Relaxed structures from a DFT study of these cases:
- an O vacancy with added 2 H near the interface of amorphous Al2O3 on β-Ga2O3(-201)
- an O vacancy near the interface of amorphous Al2O3 on β-Ga2O3(-201)

They can include metastable forms and reference structures, such as a clean host or a free molecule. Learned potentials proposed many of the starting structures, and made any amorphous part.

A periodic cell (Al48Ga60H2O161, charge +2), relaxed in r2SCAN:
271
Lattice="10.5862 0 0 0.3246 10.5813 0 0 0 25.3893" pbc="T T T"
Al 0.514 9.897 0.013
Ga 6.018 8.642 0.1
Ga 3.733 6.628 0.221
Ga 9.933 2.229 0.324
Ga 7.881 0.108 0.414
Ga 1.757 4.218 0.366
O 3.435 4.827 0.807
O 5.497 6.915 0.783
O 1.045 2.657 1.028
O 0.463 5.486 1.041
O 7.647 9.04 1.016
O 8.436 6.097 1.144
O 4.806 9.931 1.084
O 9.64 0.445 1.156
O 3.912 1.88 1.242
O 6.235 3.998 1.175
O 6.707 1.405 1.264
O 2.65 7.667 1.267
O 10.524 8.468 1.298
O 1.89 10.407 1.298
O 8.81 3.351 1.357
Ga 6.485 5.855 2.028
Ga 4.369 3.74 2.088
Ga 2.111 1.588 2.207
Ga 1.073 7.16 2.221
Ga 8.728 7.997 2.175
Ga 3.243 9.256 2.156
Ga 5.093 0.772 2.427
Ga 7.297 2.873 2.5
Ga 9.399 4.924 2.46
Ga 10.876 10.093 2.611
O 4.963 5.291 3.139
O 2.789 3.19 3.165
O 9.917 6.695 3.243
O 7.156 7.337 3.156
O 3.342 0.365 3.291
O 5.528 2.505 3.331
O 7.692 4.619 3.348
O 2.091 6.019 3.418
O 4.313 8.175 3.405
O 1.518 8.816 3.393
O 9.292 9.429 3.447
O 0.66 1.064 3.47
O 10.538 3.906 3.541
O 6.484 10.237 3.504
O 8.357 1.748 3.601
Ga 3.8 6.487 3.943
Ga 1.673 4.346 4.047
Ga 6.012 8.517 4.003
Ga 7.823 0.081 4.146
Ga 10.041 2.245 4.143
Ga 3.181 0.54 5.138
Ga 9.74 6.899 5.106
Ga 5.365 2.664 5.18
Ga 7.55 4.787 5.191
Ga 1.372 8.971 5.226
O 4.877 0.982 5.722
O 7.058 3.104 5.748
O 9.249 5.228 5.725
O 0.826 7.304 5.737
O 3.048 9.46 5.754
O 4.209 3.857 5.93
O 1.473 4.504 5.916
O 6.397 5.982 5.929
O 3.65 6.627 5.851
O 8.595 8.072 5.94
O 5.851 8.73 5.888
O 7.675 0.275 5.987
O 2.047 1.733 5.958
O 9.863 2.409 5.988
O 10.785 10.183 5.971
Ga 4.831 5.409 6.913
Ga 1.878 6.257 6.926
Ga 7.033 7.514 6.939
Ga 4.08 8.377 6.919
Ga 0.492 1.153 6.974
Ga 8.095 2.041 6.98
Ga 2.656 3.277 6.952
Ga 10.275 4.163 6.966
Ga 9.221 9.606 6.969
Ga 6.239 10.501 6.954
O 9.304 0.794 7.982
O 6.543 1.465 8.019
O 0.893 2.932 7.988
O 8.713 3.576 8.025
O 3.076 5.05 7.956
O 0.33 5.679 8.009
O 5.252 7.153 7.951
O 2.508 7.799 7.957
O 7.435 9.258 7.982
O 4.704 9.915 7.989
O 1.518 0.101 8.233
O 3.687 2.228 8.214
O 5.859 4.359 8.204
O 8.049 6.458 8.219
O 10.241 8.557 8.228
Ga 5.374 2.677 8.745
Ga 3.221 0.535 8.755
Ga 7.553 4.788 8.767
Ga 9.749 6.877 8.769
Ga 1.36 8.989 8.754
Ga 9.141 0.963 9.817
Ga 0.722 3.11 9.832
Ga 2.906 5.218 9.798
Ga 5.098 7.32 9.795
Ga 7.288 9.423 9.828
O 0.229 1.432 10.41
H 8.073 2.013 10.421
O 2.422 3.547 10.402
O 4.593 5.655 10.395
O 6.78 7.75 10.411
O 8.967 9.882 10.414
O 5.791 0.044 10.618
O 3.082 0.718 10.632
O 5.293 2.817 10.632
O 10.135 4.316 10.609
O 1.769 6.414 10.628
O 3.927 8.509 10.57
O 1.184 9.17 10.626
O 7.414 4.879 10.655
O 9.579 7.05 10.651
Ga 1.27 0.354 11.619
Ga 5.611 4.61 11.633
Ga 0.204 5.881 11.633
Ga 2.382 7.962 11.624
Ga 4.543 10.01 11.605
Ga 6.26 1.52 11.727
Ga 3.437 2.481 11.653
Ga 7.801 6.743 11.698
Ga 10.01 8.827 11.652
Ga 8.678 3.909 11.775
O 1.901 1.884 12.629
O 6.947 3.234 12.556
O 4.066 4.041 12.647
O 10.617 10.376 12.64
O 6.245 6.107 12.665
O 0.612 7.604 12.749
O 8.448 8.271 12.65
O 2.813 9.693 12.652
O 7.436 0.546 12.834
O 4.663 1.298 12.771
O 9.617 2.65 12.8
O 1.168 4.739 12.784
O 9.002 5.506 12.8
O 5.606 8.987 12.819
O 3.398 6.936 12.889
Ga 2.834 5.258 13.303
Ga 9.13 0.984 13.396
Ga 0.736 3.067 13.387
Ga 5.098 7.329 13.437
Ga 7.285 9.431 13.426
H 6.984 3.126 13.528
Al 2.735 9.848 14.424
Al 4.639 1.406 14.59
Al 8.954 5.575 14.643
Al 0.476 7.734 14.559
O 4.375 10.328 14.952
O 1.214 0.343 15.13
O 2.596 5.192 15.116
O 10.612 6.087 15.1
O 2.087 8.336 15.116
O 8.993 1.089 15.232
O 6.198 2.019 15.229
O 0.638 2.993 15.209
O 8.426 3.987 15.245
O 3.394 2.466 15.309
O 7.905 6.878 15.251
O 5.213 7.553 15.262
O 7.168 9.63 15.255
O 9.925 8.864 15.364
O 5.437 4.78 15.528
Al 3.801 4.143 15.855
Al 1.774 1.796 16.023
Al 6.349 6.404 16.071
Al 5.456 9.194 16.115
Al 7.201 0.762 16.179
Al 9.573 2.826 16.217
Al 10.47 10.442 16.154
Al 6.741 3.636 16.251
Al 1.204 5.305 16.355
Al 8.45 8.341 16.398
Al 2.275 8.388 16.922
O 5.571 0.151 17.112
O 0.051 1.458 17.134
O 7.881 2.431 17.174
O 10.51 4.256 17.213
O 7.141 5.28 17.212
O 3.878 9.102 17.238
O 8.654 10.229 17.231
O 1.464 6.845 17.296
O 6.661 8.001 17.283
O 2.896 4.278 17.378
O 0.986 9.537 17.431
O 2.547 1.106 17.55
O 9.318 7.226 17.687
Al 4.002 0.155 17.941
O 5.538 3.405 17.868
Al 1.008 0.487 18.319
Al 8.329 5.874 18.325
Al 4.078 4.051 18.646
Al 0.353 7.4 18.695
Al 7.875 0.29 18.892
Al 7.056 3.222 18.92
Al 10.325 4.068 18.945
O 8.565 4.221 19.107
Al 6.637 8.136 19.098
O 6.735 1.547 19.401
O 10.746 5.725 19.548
O 4.313 5.525 19.579
O 2.148 7.831 19.613
O 4.324 0.363 19.695
O 7.511 6.671 19.681
O 4.947 8.253 19.691
O 7.644 9.411 19.724
O 9.274 0.576 19.85
O 0.575 2.791 19.798
O 3.601 2.891 19.934
O 10.362 8.519 19.946
O 1.257 0.097 19.956
Al 3.643 7.073 20.095
Al 5.193 1.904 20.28
O 6.058 3.686 20.531
Al 2.048 3.008 20.767
Al 4.427 9.595 20.788
Al 0.037 1.186 20.925
Al 1.303 9.027 20.857
Al 9.138 9.487 20.922
Al 5.198 5.207 21.191
Al 0.41 5.771 21.301
Al 8.074 6.418 21.367
O 1.774 4.614 21.595
O 9.329 5.167 21.829
O 4.161 6.724 21.777
O 2.959 9.331 21.783
O 1.652 1.782 21.925
O 8.716 7.944 21.939
O 10.669 10.169 21.934
O 5.46 1.473 21.997
O 6.494 6.148 22.044
O 0.98 7.268 22.001
O 5.6 9.251 22.052
O 9.557 2.146 22.203
O 8.199 10.493 22.283
O 4.414 4.224 22.527
Al 6.54 10.58 22.729
Al 5.544 7.558 22.806
Al 5.67 3.018 22.89
Al 8.966 3.669 22.887
Al 2.801 4.724 23.072
Al 9.311 0.591 23.212
O 7.251 3.637 23.466
Al 3.156 9.358 23.571
Al 1.809 1.686 23.66
Al 1.057 7.304 23.736
Al 8.688 8.21 23.694
O 6.968 7.894 23.974
O 3.118 0.486 24.087
O 2.195 3.381 24.084
O 2.306 6.065 24.163
O 9.939 6.974 24.233
O 4.331 8.102 24.166
O 0.298 0.989 24.331
O 1.582 8.893 24.268
O 9.821 4.079 24.4
O 9.461 9.673 24.389
O 5.335 2.377 24.489
O 6.247 10.45 24.479
O 8.31 1.617 24.653
Al 4.534 0.902 25.173
Al 6.912 2.832 25.217
Al 9.638 5.598 25.291

A periodic cell (Al48Ga60H2O161), relaxed in r2SCAN:
271
Lattice="10.5862 0 0 0.3246 10.5813 0 0 0 25.3893" pbc="T T T"
Al 0.463 9.926 0.028
Ga 5.972 8.677 0.122
Ga 3.684 6.65 0.216
Ga 9.882 2.245 0.342
Ga 7.831 0.141 0.415
Ga 1.695 4.226 0.446
O 3.387 4.848 0.797
O 5.453 6.937 0.767
O 7.611 9.07 1.018
O 0.988 2.658 1.069
O 6.209 4.014 1.137
O 0.406 5.508 1.052
O 8.393 6.128 1.139
O 4.767 9.951 1.082
O 9.592 0.466 1.167
O 6.656 1.433 1.239
O 3.886 1.906 1.221
O 2.609 7.693 1.261
O 10.493 8.491 1.291
O 1.85 10.426 1.299
O 8.81 3.384 1.379
Ga 6.464 5.878 2.004
Ga 4.348 3.757 2.071
Ga 2.083 1.596 2.223
Ga 1.044 7.184 2.233
Ga 8.697 8.02 2.175
Ga 3.216 9.272 2.154
Ga 5.07 0.79 2.408
Ga 7.275 2.894 2.466
Ga 9.386 4.944 2.462
Ga 10.847 10.111 2.624
O 2.765 3.21 3.137
O 4.945 5.305 3.105
O 7.127 7.355 3.134
O 9.899 6.712 3.238
O 3.323 0.382 3.282
O 5.511 2.521 3.312
O 7.671 4.633 3.333
O 2.076 6.028 3.405
O 4.291 8.187 3.394
O 1.496 8.829 3.392
O 9.264 9.444 3.441
O 0.635 1.074 3.478
O 6.461 10.254 3.49
O 8.331 1.764 3.582
O 10.525 3.926 3.551
Ga 3.791 6.492 3.937
Ga 5.993 8.53 3.998
Ga 7.799 0.099 4.144
Ga 10.015 2.263 4.14
Ga 1.665 4.356 4.057
Ga 3.201 0.53 5.14
Ga 9.75 6.885 5.113
Ga 5.38 2.657 5.17
Ga 7.559 4.776 5.18
Ga 1.384 8.957 5.234
O 4.9 0.972 5.72
O 7.073 3.093 5.748
O 9.259 5.212 5.728
O 0.841 7.286 5.737
O 3.66 6.617 5.843
O 3.063 9.448 5.751
O 4.215 3.849 5.906
O 1.482 4.49 5.923
O 6.408 5.973 5.916
O 8.608 8.069 5.927
O 5.863 8.727 5.881
O 7.695 0.274 5.987
O 2.066 1.72 5.956
O 9.871 2.394 5.99
O 10.799 10.172 5.976
Ga 2.683 3.26 6.949
Ga 4.845 5.393 6.898
Ga 1.896 6.238 6.937
Ga 7.051 7.504 6.924
Ga 4.102 8.359 6.918
Ga 0.513 1.137 6.97
Ga 8.114 2.03 6.987
Ga 10.292 4.146 6.973
Ga 9.238 9.59 6.968
Ga 6.262 10.491 6.96
O 5.284 7.132 7.943
O 9.33 0.785 8
O 6.578 1.444 8.034
O 0.917 2.898 7.991
O 8.737 3.56 8.037
O 3.103 5.024 7.957
O 0.354 5.652 8.018
O 2.537 7.778 7.955
O 7.468 9.248 7.978
O 4.73 9.892 7.988
O 3.714 2.211 8.219
O 5.868 4.338 8.193
O 8.073 6.458 8.209
O 10.262 8.543 8.233
O 1.526 0.091 8.253
Ga 3.246 0.511 8.745
Ga 7.562 4.786 8.728
Ga 5.406 2.652 8.759
Ga 9.779 6.856 8.776
Ga 1.39 8.961 8.756
Ga 9.203 0.92 9.831
Ga 0.792 3.058 9.832
Ga 2.963 5.178 9.809
Ga 5.158 7.282 9.791
Ga 7.337 9.409 9.826
O 2.483 3.499 10.424
O 4.649 5.622 10.421
O 6.837 7.733 10.425
O 9.026 9.845 10.44
O 0.265 1.409 10.492
H 8.213 2.03 10.516
O 3.124 0.665 10.633
O 7.446 4.884 10.631
O 3.992 8.455 10.602
O 1.247 9.108 10.637
O 5.866 0.03 10.652
O 5.367 2.781 10.659
O 10.222 4.225 10.699
O 1.824 6.361 10.662
O 9.647 6.999 10.669
Ga 1.37 0.272 11.595
Ga 3.51 2.434 11.644
Ga 5.672 4.572 11.643
Ga 10.091 8.744 11.641
Ga 4.622 9.963 11.602
Ga 8.659 3.87 11.687
Ga 0.292 5.81 11.683
Ga 7.866 6.717 11.684
Ga 2.462 7.884 11.651
Ga 6.333 1.518 11.782
O 10.738 10.285 12.645
O 1.986 1.799 12.654
O 7.003 3.252 12.702
O 4.156 3.958 12.675
O 6.341 6.062 12.702
O 8.54 8.206 12.69
O 2.876 9.62 12.671
O 7.544 0.485 12.812
O 4.696 1.199 12.762
O 9.106 5.444 12.791
O 0.676 7.544 12.796
O 5.676 8.936 12.844
O 1.308 4.71 12.885
O 9.655 2.657 13.01
O 3.468 6.873 12.958
Ga 9.242 0.813 13.398
Ga 0.936 3.025 13.436
Ga 7.358 9.376 13.416
Ga 3 5.176 13.461
Ga 5.175 7.28 13.462
H 9.21 3.133 13.833
Al 2.774 9.741 14.437
Al 6.841 3.389 14.52
Al 4.637 1.212 14.561
Al 9.135 5.558 14.604
Al 0.559 7.663 14.606
O 8.593 3.841 14.947
O 6.281 1.768 14.986
O 4.427 10.155 14.956
O 10.766 5.993 15.132
O 1.284 0.261 15.165
O 9.088 0.993 15.21
O 5.671 4.545 15.215
O 2.154 8.251 15.175
O 0.733 2.923 15.252
O 2.88 5.059 15.277
O 7.999 6.69 15.333
O 5.325 7.388 15.321
O 7.26 9.521 15.262
O 3.508 2.321 15.384
O 9.976 8.772 15.416
Al 6.417 6.099 15.946
Al 1.854 1.717 16.047
Al 7.281 0.696 16.138
Al 4.049 3.912 16.12
Al 5.546 9.066 16.168
Al 10.501 10.357 16.202
Al 9.662 2.724 16.288
Al 8.45 8.312 16.447
Al 1.358 5.172 16.46
O 5.622 0.154 17.048
O 7.959 2.331 17.01
Al 2.337 8.318 16.983
O 0.1 1.382 17.156
O 10.455 4.188 17.199
O 6.74 8.093 17.343
O 3.945 9.055 17.27
O 8.703 10.236 17.256
O 2.632 4.17 17.442
O 6.951 5.249 17.39
O 1.498 6.789 17.35
O 1.032 9.469 17.468
O 2.594 1.037 17.572
O 5.088 3.531 17.669
O 9.306 7.202 17.71
Al 4.084 0.141 17.933
Al 6.971 3.416 18.101
Al 1.069 0.429 18.322
Al 8.222 5.941 18.378
Al 3.8 4.112 18.737
Al 0.33 7.422 18.707
Al 7.79 0.507 18.864
Al 10.215 4.103 18.945
O 8.461 4.248 18.999
O 6.632 1.899 19.145
Al 6.616 8.258 19.128
O 10.699 5.745 19.561
O 2.097 7.899 19.617
O 4.375 0.436 19.67
O 4.168 5.562 19.655
O 7.477 6.796 19.727
O 4.913 8.336 19.709
O 7.542 9.612 19.725
O 9.16 0.677 19.89
O 0.473 2.861 19.854
O 10.297 8.58 19.93
O 1.178 0.157 19.981
O 3.484 2.925 20
Al 3.6 7.172 20.122
Al 5.22 2.059 20.274
Al 1.941 3.06 20.832
Al 4.414 9.707 20.805
Al 10.535 1.261 20.925
O 5.818 3.712 20.943
Al 1.229 9.086 20.874
Al 9.061 9.587 20.895
Al 5.031 5.29 21.336
Al 0.327 5.818 21.316
Al 7.986 6.486 21.406
O 1.666 4.655 21.667
O 9.242 5.228 21.828
O 4.089 6.85 21.798
O 2.919 9.41 21.771
O 8.647 8.021 21.935
O 10.602 10.224 21.929
O 5.407 1.464 21.962
O 1.571 1.814 21.961
O 0.909 7.328 21.995
O 6.405 6.227 22.075
O 5.559 9.303 22.072
O 9.498 2.199 22.226
O 8.148 10.55 22.304
Al 6.167 0.059 22.743
O 4.288 4.387 22.744
Al 5.612 3.122 22.758
Al 5.484 7.635 22.832
Al 8.894 3.722 22.892
Al 9.256 0.641 23.226
Al 2.654 4.748 23.174
O 7.196 3.693 23.474
Al 3.105 9.403 23.567
Al 1.741 1.71 23.689
Al 0.985 7.363 23.736
Al 8.628 8.271 23.692
O 6.918 7.949 23.988
O 3.062 0.524 24.093
O 2.066 3.397 24.147
O 2.201 6.13 24.197
O 9.872 7.023 24.228
O 4.271 8.155 24.177
O 1.524 8.948 24.253
O 0.238 1.015 24.351
O 5.278 2.405 24.394
O 9.764 4.136 24.388
O 9.413 9.715 24.395
O 6.205 10.487 24.49
O 8.265 1.658 24.656
Al 4.498 0.959 25.143
Al 6.825 2.87 25.143
Al 9.589 5.638 25.287

A periodic cell (Al48Ga60H2O161), relaxed in r2SCAN:
271
Lattice="10.5862 0 0 0.3246 10.5813 0 0 0 25.3893" pbc="T T T"
Al 0.475 9.921 0.03
Ga 5.98 8.678 0.127
Ga 3.695 6.651 0.215
Ga 9.893 2.247 0.344
Ga 7.844 0.14 0.421
Ga 1.709 4.228 0.44
O 3.401 4.848 0.794
O 5.463 6.937 0.771
O 7.623 9.068 1.02
O 1.002 2.659 1.065
O 6.221 4.012 1.132
O 0.417 5.506 1.054
O 8.402 6.127 1.143
O 4.777 9.952 1.082
O 9.603 0.467 1.171
O 6.666 1.434 1.237
O 3.898 1.907 1.217
O 2.62 7.694 1.259
O 10.504 8.491 1.293
O 1.863 10.427 1.296
O 8.827 3.386 1.385
Ga 6.478 5.879 2.005
Ga 4.361 3.758 2.068
Ga 2.096 1.598 2.218
Ga 1.056 7.185 2.231
Ga 8.709 8.02 2.178
Ga 3.226 9.273 2.154
Ga 5.082 0.793 2.406
Ga 7.288 2.897 2.463
Ga 9.398 4.946 2.467
Ga 10.859 10.113 2.624
O 2.78 3.211 3.133
O 4.959 5.305 3.103
O 7.14 7.357 3.137
O 9.911 6.715 3.239
O 3.336 0.386 3.279
O 5.525 2.524 3.311
O 7.681 4.636 3.334
O 2.092 6.029 3.398
O 4.307 8.19 3.388
O 1.511 8.833 3.387
O 9.277 9.444 3.442
O 0.65 1.076 3.474
O 10.54 3.927 3.547
O 6.476 10.257 3.484
O 8.344 1.765 3.579
Ga 3.805 6.495 3.931
Ga 1.68 4.358 4.05
Ga 6.006 8.535 3.996
Ga 7.812 0.101 4.144
Ga 10.029 2.265 4.136
Ga 3.217 0.54 5.136
Ga 9.763 6.894 5.113
Ga 5.398 2.662 5.17
Ga 7.574 4.781 5.183
Ga 1.397 8.97 5.227
O 4.916 0.977 5.715
O 7.091 3.097 5.747
O 9.275 5.219 5.722
O 0.859 7.297 5.72
O 3.08 9.455 5.735
O 3.678 6.625 5.834
O 2.084 1.731 5.948
O 4.238 3.856 5.907
O 1.499 4.499 5.91
O 6.426 5.978 5.92
O 8.624 8.073 5.935
O 5.881 8.736 5.875
O 7.707 0.277 5.983
O 9.889 2.401 5.983
O 10.811 10.182 5.962
Ga 2.701 3.268 6.946
Ga 4.866 5.399 6.903
Ga 1.912 6.253 6.915
Ga 7.069 7.509 6.932
Ga 4.115 8.372 6.902
Ga 0.53 1.144 6.965
Ga 8.134 2.032 6.982
Ga 10.314 4.156 6.965
Ga 9.257 9.599 6.971
Ga 6.277 10.496 6.959
O 3.113 5.037 7.933
O 5.3 7.155 7.924
O 2.555 7.788 7.95
O 9.35 0.783 7.98
O 6.592 1.451 8.026
O 0.942 2.914 7.975
O 8.763 3.56 8.028
O 0.373 5.672 8.001
O 7.48 9.256 7.98
O 4.743 9.9 7.986
O 1.558 0.087 8.219
O 3.74 2.222 8.222
O 5.89 4.348 8.215
O 8.087 6.451 8.225
O 10.286 8.545 8.22
Ga 3.261 0.524 8.751
Ga 5.432 2.655 8.775
Ga 7.595 4.772 8.754
Ga 9.795 6.865 8.782
Ga 1.406 8.973 8.76
Ga 9.21 0.942 9.818
Ga 0.81 3.088 9.819
Ga 2.921 5.232 9.769
Ga 5.155 7.374 9.759
Ga 7.344 9.433 9.831
O 4.61 5.709 10.337
O 0.302 1.417 10.409
O 2.505 3.545 10.405
O 6.843 7.751 10.418
O 9.037 9.857 10.417
H 8.174 1.99 10.451
O 5.853 0.048 10.645
O 3.121 0.701 10.63
O 10.268 4.327 10.615
O 1.822 6.429 10.636
O 3.986 8.51 10.601
O 1.249 9.148 10.634
O 5.417 2.822 10.691
O 7.465 4.811 10.685
O 9.646 7.043 10.668
Ga 5.635 4.701 11.495
Ga 1.345 0.324 11.606
Ga 3.488 2.465 11.647
Ga 10.086 8.798 11.649
Ga 4.609 10.003 11.618
Ga 8.799 3.904 11.72
Ga 0.314 5.874 11.673
Ga 7.88 6.751 11.702
Ga 2.459 7.933 11.656
Ga 6.321 1.51 11.811
O 1.963 1.857 12.642
O 4.201 4.01 12.645
O 10.711 10.333 12.641
O 6.315 6.095 12.652
O 8.54 8.237 12.702
O 2.86 9.652 12.675
O 7.535 0.487 12.805
O 4.652 1.197 12.755
O 9.663 2.625 12.773
O 9.123 5.502 12.777
O 0.675 7.589 12.791
O 1.306 4.735 12.856
O 3.459 6.887 12.946
O 5.672 8.962 12.859
O 6.8 3.186 13.08
H 5.858 3.471 13.202
Ga 9.225 0.937 13.364
Ga 0.799 3.055 13.37
Ga 7.358 9.398 13.44
Ga 2.988 5.185 13.461
Ga 5.163 7.301 13.461
Al 2.739 9.744 14.441
Al 4.585 1.178 14.556
Al 9.153 5.551 14.593
Al 0.531 7.693 14.601
O 6.209 1.604 15.029
Al 7.034 3.204 15.046
O 8.692 3.924 15.039
O 4.391 10.124 14.975
O 0.19 6.026 15.122
O 1.257 0.269 15.164
O 9.07 1.032 15.192
O 0.747 2.937 15.204
O 2.122 8.261 15.179
O 5.707 4.447 15.32
O 2.9 5.062 15.274
O 7.983 6.67 15.33
O 5.311 7.347 15.328
O 7.25 9.463 15.296
O 3.497 2.316 15.389
O 9.937 8.784 15.432
Al 6.402 6.049 15.947
Al 1.838 1.729 16.019
Al 4.05 3.896 16.137
Al 7.176 0.604 16.179
Al 9.699 2.804 16.172
Al 5.504 9.017 16.203
Al 10.448 10.402 16.192
Al 8.419 8.22 16.399
Al 1.37 5.196 16.451
O 7.739 2.505 16.763
Al 2.283 8.342 16.987
O 5.581 0.076 17.102
O 0.054 1.434 17.145
O 10.505 4.204 17.19
O 3.899 9.031 17.29
O 8.673 10.351 17.299
O 2.645 4.197 17.444
O 6.902 5.277 17.447
O 1.478 6.803 17.36
O 6.735 8.072 17.359
O 0.985 9.504 17.461
O 2.56 1.043 17.564
O 5.07 3.495 17.723
O 9.292 7.186 17.709
Al 4.031 0.119 17.944
Al 6.93 3.44 18.112
Al 1.02 0.466 18.313
Al 8.222 5.924 18.392
Al 0.311 7.406 18.713
Al 3.785 4.117 18.757
Al 7.781 0.46 18.924
Al 10.235 4.085 18.921
O 8.475 4.209 18.954
O 6.671 1.884 19.122
Al 6.618 8.232 19.139
O 10.684 5.732 19.564
O 2.09 7.896 19.624
O 4.367 0.439 19.673
O 4.164 5.565 19.666
O 7.49 6.777 19.748
O 4.914 8.332 19.717
O 7.539 9.576 19.767
O 9.159 0.657 19.924
O 0.477 2.847 19.852
O 10.291 8.565 19.939
O 1.17 0.154 19.968
O 3.481 2.923 20.015
Al 3.595 7.175 20.131
Al 5.229 2.056 20.252
Al 1.938 3.047 20.837
Al 4.421 9.707 20.81
Al 10.542 1.246 20.938
O 5.83 3.711 20.92
Al 1.234 9.083 20.865
Al 9.072 9.561 20.926
Al 5.036 5.288 21.331
Al 0.326 5.804 21.318
Al 7.991 6.474 21.427
O 1.666 4.643 21.668
O 9.244 5.213 21.835
O 4.092 6.847 21.806
O 2.923 9.407 21.768
O 5.434 1.461 21.943
O 10.616 10.207 21.942
O 1.571 1.799 21.965
O 0.912 7.31 21.998
O 8.658 8.005 21.957
O 6.406 6.219 22.087
O 5.559 9.302 22.082
O 9.507 2.187 22.235
O 8.159 10.534 22.321
Al 6.175 0.055 22.745
Al 5.623 3.114 22.744
O 4.296 4.373 22.731
Al 5.487 7.63 22.838
Al 8.903 3.709 22.898
Al 9.267 0.632 23.237
Al 2.664 4.743 23.168
O 7.202 3.684 23.469
Al 3.109 9.396 23.564
Al 1.749 1.704 23.692
Al 0.991 7.354 23.737
Al 8.634 8.264 23.711
O 6.922 7.944 23.996
O 3.069 0.517 24.092
O 2.079 3.392 24.144
O 2.208 6.12 24.198
O 9.88 7.016 24.239
O 4.274 8.149 24.182
O 1.531 8.939 24.254
O 0.247 1.01 24.356
O 5.284 2.396 24.382
O 9.772 4.126 24.394
O 9.423 9.71 24.407
O 6.213 10.484 24.492
O 8.274 1.656 24.659
Al 4.504 0.954 25.14
Al 6.827 2.863 25.138
Al 9.598 5.629 25.293
